DFT results

r2SCAN+rVV10 on r2SCAN geometries run on gallium nitride (GaN) [P6_3mc, #186], cleavage fracture along a (10-10) sheet of Cu_i defects, wurtzite structure, 1.51 Cu per nm² or 1 per 4 primitive cells of the plane, neutral cell, cut between atomic planes 1.84 Å apart, with Ga and N outermost on both sides (remark: not checked against measurements) finished: relaxed ΔW_sep per Cu atom (bulk-to-surface E_seg, negative if embrittling) = -4.14 eV, relative change in relaxed cleavage energy compared with the pristine crystal = -24.3 %, energy per unit cross-sectional area to cleave into two relaxed surfaces = 3.12 J/m^2